Computed values

formula, space group, case, method, remark, result
clean m-ZrO2(-111), -, "reaction GaMe3 → GaMe2* + Me* (dissociative adsorption), lateral cell size 1.33 nm²", HSE06-D3(BJ)//r2SCAN+rVV10, -, "calculated gap of the thin slab with its surface states (before the step) 5.25 eV; highest occupied level of the slab (before the step, relative to vacuum) -7.57 eV; lowest unoccupied level of the slab (before the step, relative to vacuum) -2.32 eV; calculated gap of the thin slab with its surface states (with the products adsorbed) 3.73 eV"
amorphous In-Ga-Zn-O (In:Ga:Zn = 2:1:1), -, "O vacancy with one H 3.4 Å away (charge 0; as H on metal; the missing O was bonded to 3 In and 1 Zn; the metals nearest to the vacant site are Ga at 1.7 Å, In at 1.8 Å, In at 2.3 Å, Zn at 2.9 Å and In at 3.6 Å)", HSE06 on r2SCAN geometries, not checked against measurements; a learned potential made the glass; this form is never the stable one in HSE06, "standard deviation of the whole ESR pattern from In, Ga and H hyperfine splittings 114.0 mT; standard deviation of the whole ESR pattern from In, Ga and H hyperfine splittings (without the nucleus that adds most) 63.0 mT; participation ratio of the spin (as a share of a cell of about 170 atoms) 0.036"
rutile (O2Ti), -, "Rh substitutional on Ti, charge +2, spin 3/2, about C2 symmetry, nucleus: O with 1 Rh at 1.95 Å and 2 Ti at 1.96 to 1.99 Å, 1.95 Å from the atom with the most spin, mean of 2 alike", PBEsol on HSE06 geometries, the ground state is unsure, isotropic ¹⁷O hyperfine coupling a -1.16 MHz; axial ¹⁷O hyperfine coupling b (A∥ = a + 2b) 3.78 MHz; quadrupole coupling eQVzz/h of ¹⁷O -3.44 MHz; net spin on the atom (in its Voronoi cell) 0.137 electrons
a-InGaZnO4 (6.9 OH/nm²), -, "band of the bend of OH bonded to Ga and In (the higher in wavenumber of 2 such; one mode per cell) at the reacting site after the step O-ZrCl3* + H2O → O-ZrCl2(OH)* + HCl (earlier: ZrCl4 binds at O-H and loses Cl as HCl), A_cell = 1.2 nm²", r2SCAN+rVV10, "not checked against measurements; one small patch, and a learned potential made the glass; other bonds also changed, which the equation doesn't show; the product may have lower forms", "infrared intensity (per cell, field normal to the surface) 5.5 km/mol"
(101)-oriented alpha-cristobalite SiO2 with 4.9 Q3 Si-OH surface sites per nm², -, "band of the bend of OH bonded to Si (mixed with the Si-O stretch of OH bonded to Si; motion of the slab's own bonds; the higher in wavenumber of 2 such; 2 modes per cell) at the reacting site before the step O-SiMe3* + HfCl4 → O-HfCl3* + SiMe3Cl (earlier: SiMe3(NMe2) binds at O-H and loses NMe2 as HNMe2), A_cell = 1.6 nm²", rev-vdW-DF2, not checked against measurements, "infrared intensity (per cell, field normal to the surface) 14 km/mol"
oxidation of the Ge–Ge bond in the germanium cluster model GeH2(GeH3)–GeH3 by HO2⁻ in aqueous solution, -, "oxidation by a one-step mechanism, 1 mol dm⁻³ etchant, 4 explicit water molecules added", PBE0-D3(BJ)/SMD//B3LYP-D4, this method missed its lab check; ωB97M-V's barriers for Ge and SiGe are far above those from measured etch rates, "Gibbs energy barrier at 25 °C (largest rise from the reactants or any minimum reached first) 111.9 kJ/mol; log10 of the Eyring rate per bond in s⁻¹ (25 °C, 1 mol/L of etchant) -6.8"
w-AlN with 12.5% of the cation sites occupied by Mg and 12.5% by Zr (dopants filling adjacent c-planes in sequence), -, "unstressed, Al36Mg6Zr6N48 simulation cell, collective (uniform) polarization switching through a layered hexagonal intermediate structure", DFT-LDA, not checked against measurements, "switching barrier 143.4 meV per formula unit; energy of the reversed state relative to the start, with the dopants left in place 0.0 meV per formula unit; spontaneous polarization (half the charge switched along c) 127.6 μC/cm²"
gaseous WF5(NCO), -, name: pentafluoro(isocyanato)tungsten, G0W0@ωB97X-D3(BJ)//ωB97X-D3(BJ), not checked against measurements, "binding energy of occupied level 7 (counted from the highest, with levels of like energy grouped) 18.0 eV; binding energy of occupied level 8 (counted from the highest, with levels of like energy grouped) 18.2 eV; binding energy of occupied level 9 (counted from the highest, with levels of like energy grouped) 18.5 eV; binding energy of occupied level 10 (counted from the highest, with levels of like energy grouped) 19.1 eV; binding energy of occupied level 11 (counted from the highest, with levels of like energy grouped) 20.2 eV; binding energy of occupied level 12 (counted from the highest, with levels of like energy grouped) 29.9 eV"
atomic W on Si-terminated tetragonal WSi2(112) with 4.8 CH per nm² preadsorbed, -, lateral cell area: 1.24 nm², rev-vdW-DF2, "the layer rearranges into a higher form than its reference, and a lower one may exist", net Bader charge on the adsorbate 0.80 e; work function change on adsorption 0.10 eV; highest harmonic wavenumber of the adsorbate 233 cm-1
4H-CSi, -, "Ta at an interstitial site, 4H polytype, charge +2, spin 1/2, about Cs symmetry, nucleus: C with 4 Si at 1.88 to 1.89 Å, 4.61 Å from the atom with the most spin, mean of 2 alike", HSE06 hybrid DFT, -, principal ¹³C hyperfine value (smallest in size) 6.60 MHz; principal ¹³C hyperfine value (middle in size) 6.76 MHz; principal ¹³C hyperfine value (largest in size) 8.79 MHz; core-polarization part of the isotropic ¹³C hyperfine coupling -0.48 MHz
cubic Y2O3, Ia-3, "Hf on Y's site next to interstitial H, charge 0, C1 symmetry, local vibrational mode: the 3rd highest of 3", PBEsol at r2SCAN's lattice, -, harmonic wavenumber 919 cm-1
gas-phase proton-transfer reaction Ta(CH3)3Cl2 + HCl → Ta(CH3)2Cl3 + CH4, -, -, PBE0-D3(BJ)//ωB97X-D3(BJ), the same calculation in ωB97M-V missed its lab check on activation energies, "activation enthalpy at 298 K (from separated reactants, singlet path) 19.7 kJ/mol"
"hexagonal La2O3 (0001), bare before modification, with 3.3 O/nm² substituted by 2 F each", -, "reaction O(surface) + F2(g) → 2 F(surface) + 1/2 O2(g), A = 1.20 nm² per surface cell", rev-vdW-DF2//r2SCAN+rVV10, "not checked against measurements; a rebuilt layer, which a real surface needn't reach", mean reaction energy (from zero up to this coverage) -5.97 eV
Mo(CH2CHCHCH2)3(a) → Mo(CH2CHCHCH2)2(CH2CHCCH2)(a) + H(a) on the Mo(110) surface with a preadsorbed oxygen density of 11.4 atoms/nm², -, lateral cell area: 1.75 nm², optB88-vdW//rev-vdW-DF2, "the same calculation in rev-vdW-DF2 missed its lab check on clean surfaces' barriers; the layer has a lower arrangement that the search missed; the barrier may be far too high, as the path may not begin at the reactant's lowest pose; the layer rearranges into a higher form than its reference, and a lower one may exist; the clean surface was searched harder than the layer; it binds differently on the clean surface", "energy of the transition state less that on the clean surface, both relative to the gas 4.52 eV"
monoclinic HfO2, P2_1/c, "complex of an Y substitutional on Hf and an In substitutional on Hf, charge -1, spin 1/2, about C1 symmetry, nucleus: O with 3 Hf at 2.06 to 2.13 Å, 2.54 Å from the atom with the most spin", DD-PBE0 on HSE06 geometries, this charge is never the stable one, isotropic ¹⁷O hyperfine coupling a -13.5 MHz; axial ¹⁷O hyperfine coupling b (A∥ = a + 2b) -12.5 MHz; quadrupole coupling eQVzz/h of ¹⁷O -1.11 MHz; net spin on the atom (in its Voronoi cell) 0.072 electrons
Mg3Pt, P6_3cm, crystal structure from r2SCAN, r2SCAN meta-GGA, -, ballistic conductance per area (across the (0001) plane) 0.524 ×10¹⁵ S/m²; ballistic conductance per area (across the (10-10) plane) 0.498 ×10¹⁵ S/m²; ballistic conductance per area (across the (11-20) plane) 0.509 ×10¹⁵ S/m²; ballistic conductance per area (across the (10-11) plane) 0.537 ×10¹⁵ S/m²
a single Ta adatom on Rh(111) under 3% of biaxial tension, -, -, DFT (PBEsol), not checked against measurements, hopping diffusion barrier in the easiest direction 0.409 eV
"thermal ALD of ScSi on Sc/Si-terminated ScSi(010) (axes c < a < b) from Sc(N(CH3)2)3, then Si2H6", -, "doses: 10 Pa for 2 s then 100 Pa for 10 s, with 5 s purges", a mean-field microkinetic model on rev-vdW-DF2 (worse than guessing on published processes), "this model missed its lab check; the model has no silicide that is richer in Si; growth from the precursor alone may be false; the model has no sink for the precursor's carbon, so any that stays limits growth; saturation is unsure, as dense layers rebuild the surface; no growth of ScSi, with solid C favoured; that may be false, as this functional puts deposition too far uphill", net Sc growth per cycle (200 °C) 0.00 atoms/nm²; net Sc growth per cycle (300 °C) 0.00 atoms/nm²
nitrogen-vacancy–hydrogen complex near the interface of Si3N4-capped polar GaN, -, "Si3N4/GaN interface 1, gallium-polar (0001) orientation of the GaN, 1.4 Å into the GaN", HSE06 hybrid DFT, one site in one model; the passivant doesn't stay bonded at the defect; the defect moves or rebonds away from this site; its depth differs with its charge; this method missed its lab check, isotropic Ga-69 hyperfine coupling of the atom with the most spin (charge state +1) 1990.5 MHz
"AlN(0001), with NH2 on three in four of the top Al atoms and NH3 on the rest, then modified (NH2 replaced by Cl: 1.0 per nm²)", -, "recoil ejection of Cl from the surface, momentum imparted along the outward normal to Cl lying 0.22 Å below the uppermost atom and held to the surface by 1 Cl-Al bond, 1.00 nm² surface cell at 0 K", r2SCAN molecular dynamics, "not checked against measurements; it probably comes clear as an ion, and the cost of making it neutral is counted", outward kinetic energy left to the Cl once it has escaped (estimated after a recoil of 6.736 eV) 0.01 eV
"uncharged 180° domain wall in an SnS-type monolayer of Sn2STe (Sn and S above, Sn and Te below)", -, "supercell of 6 cells with a pair of walls, initialized on a top-metal row", r2SCAN+rVV10, "not checked against measurements; the wall may be at a saddle, and functionals differ widely", wall energy (negative if stripes are preferred) 68.80 meV/Å; peak polar displacement between the walls as a share of the uniform layer's 1.06
W substituting for Al at the coincidence interface of Al3Sc(111) with Ta-terminated WC-type TaN(0001), -, "one solute atom per 0.87 nm², matched at 1:4 surface cells, rotated by 0°, TaN strained by -1.6% and -1.6%", r2SCAN meta-GGA, "not checked against measurements; an idealized interface, with no sites tried inside the TaN; the host has moments that may be an artifact; the conductor would break within itself first", free-surface segregation energy from a substitutional site in bulk Al3Sc (negative if bound) (solute on the TaN fracture surface) 1.74 eV
the reaction cyclo[C(CHO)CHCHCHCH]* + O* → cyclo[C(CO)CHCHCHCH]* + OH* on Pt(111), -, -, rev-vdW-DF2, this method missed its lab check, activation barrier from the separately adsorbed reactants 1.30 eV
second transition state in the aqueous cleavage of the Ge-Ge bond of Ge(OGeH3)2(GeH3)-GeH3 (a cluster model of germanium under its native oxide) by water, -, "3 further explicit waters, in pure water, associative path; at this point: Ge-Ge breaks", ωB97M-V/SMD//B3LYP-D4, -, Ge-Ge Wiberg bond order (bond to the leaving group) 0.22; intrinsic atomic orbital charge on the central Ge 1.24 e; intrinsic atomic orbital charge on the leaving Ge -0.35 e
amorphous In-Ga-Zn oxide (In:Ga:Zn = 2:1:2), -, "O atom (bonded to 2 In and 1 Ga at 1.91 to 2.15 Å), defect-free, quenched sample 6", r2SCAN meta-GGA, "such values missed their lab check; a learned potential made the glass; the sign means little, as η is near 1", quadrupole coupling C_Q of ¹⁷O -2.80 MHz; field-gradient asymmetry η 0.94
wurtzite-type GaN with calcium substituted on 16.7% and zirconium on 16.7% of the cation sites, -, "(0001) growth plane, -2% biaxial strain, one quasi-random Ga32Ca8Zr8N48 simulation cell, free of domain walls", r2SCAN+rVV10, this method missed its lab check, "piezoelectric constant d33,f of a clamped film (along its normal) 3.60 pm/V"
pristine Cu(111), -, "surface Cu atom (bonded to 9 Cu, and to S of the adsorbate; 0.1 Å above the adsorbate-free surface's top heavy atom; one of 2 alike) beside intact adsorbed Me2S2, adsorption density 1.14 nm⁻²", RPBE ΔSCF on r2SCAN+rVV10 geometries, "its lab check passed, but had no case like this; at best metastable, as a reacted form is lower", "core-level Cu 2p3/2 binding energy (from the Fermi level, calibrated to one measured line) 932.86 eV; core-level Cu 2p3/2 binding-energy shift (relative to the substrate's own line) 0.05 eV"
"surface-fluorinated β-Ga2O3(010), 11.6 F nm⁻²", -, "reaction Ga(CF3COO)3* → Ga vacancy + Ga(CF3COO)3(g) at a top Ga atom (originally bonded to 3 F and 2 O), A = 1.37 nm² per surface cell", HSE06-D3(BJ)//r2SCAN+rVV10, "not checked against measurements; a state may be metastable; the surface is metastable, as it has a lower form", desorption energy of the etch product 4.87 eV
SiH3CH3 adsorbed on Co/Si-terminated CoSi(100) precovered with 8.5 Cl per nm², -, 1.17 nm² cell, optB88-vdW//rev-vdW-DF2, the same calculation in rev-vdW-DF2 missed its lab check on clean surfaces; the surface itself rearranges; it may split as it lands; it binds differently on the clean surface, change in adsorption energy from the clean surface (positive if weaker) 0.74 eV
Sc(Me-amd)Cp2 adsorbed on Al/Sc-terminated Al3Sc(111) precovered with 15.3 Al per nm², -, "2.03 nm² cell, Me-amd: N,N'-dimethylacetamidinate", optB88-vdW//rev-vdW-DF2, "the same calculation in rev-vdW-DF2 missed its lab check on clean surfaces; the surface itself rearranges; the layer rearranges into a higher form than its reference, and a lower one may exist; the clean surface was searched harder than the layer", change in adsorption energy from the clean surface (positive if weaker) 0.10 eV
clean (10-10) surface of wurtzite ZnO, -, "C atom (bonded to 2 H, O and C) of intact adsorbed EtOH, adsorption density 0.75 nm⁻²", PBEsol ΔSCF on r2SCAN+rVV10 geometries, not checked against measurements, "core-level C 1s binding-energy shift (relative to C bonded to 2 H, O and C in gaseous EtOH) -0.41 eV"
gas-phase dissociative ionization e⁻ + GeH2(NMe2) → GeH2 + NMe2⁺ (rearranged) + 2 e⁻, -, -, ωB97M-V//ωB97X-D3(BJ), not checked against measurements, thermochemical threshold energy at 0 K 7.76 eV